DFT results

In2CO in P3m1; PW91; calculated band gap: 0.0 eV